First-principles data

Formula & Space group & Case & Theory & Result \\
\hline
CsPbBr2Cl & P4/mmm & - & r2SCAN+rVV10 & density 4.56 g/cm³; energy above competing phases 35 meV/atom; cohesive energy 3.20 eV/atom \\
Na2CuAs & Cmcm & - & DFT (r2SCAN) & computed band gap 0.9 eV \\
orthorhombic Na2Be2AsP & Pmma & - & HSEsol & formation energy -0.5 eV per atom \\
tetragonal Cs2NiPdCl6 & P4/mmm & - & r2SCAN+U+rVV10 & magnetic moment 0.0 μB per atom \\
VZn3 & Pm-3m & no spin & DFT (r2SCAN) & density 7.60 g/cm³; cohesive energy 2.35 eV/atom; states at Fermi level 0.45 per eV per atom \\
trigonal EuTa2O6 & P-31m & - & DFT (r2SCAN) & largest atomic moment 6.68 μB; magnetisation 0.64 T; lead of parallel spins over the best other order 2 meV per magnetic atom \\
tetragonal Mn4NBr5 & I41/a & - & r2SCAN+U+rVV10 & computed band gap 2.7 eV \\
tetragonal ErAgF4 & P4/mmm & - & DFT (r2SCAN) & formation energy -3.4 eV per atom \\
tetragonal Lu2Ni2In & P4/mbm & - & DFT (r2SCAN) & shear modulus 43 GPa; Young's modulus 111 GPa \\
orthorhombic Li4CuZnO4 & Pmm2 & - & DFT (r2SCAN) & largest atomic moment 0.64 μB; magnetisation 0.00 T; lead of parallel spins over the best other order -2 meV per magnetic atom \\
orthorhombic LaBiO2Te & Pnma & - & hybrid DFT (HSE06) & computed least direct gap 2.02 eV \\
monoclinic NaLiGeS3 & Cc & - & r2SCAN+rVV10 & density 2.61 g/cm³; energy above competing phases 6 meV/atom; cohesive energy 3.68 eV/atom \\
LiAl(SO4)2 & C2 & - & hybrid DFT (HSE06) & volume 15 Å³ per atom \\
triclinic V3Re5B4 & P1 & nonmagnetic calculation & DFT (r2SCAN) & volume 11 Å³ per atom \\
LiNiCo3O8 & R-3m & - & DFT (r2SCAN) & volume 10 Å³ per atom \\
O1-CoO2 & P-3m1 & - & r2SCAN+U+rVV10 & magnetic moment 0.0 μB per atom \\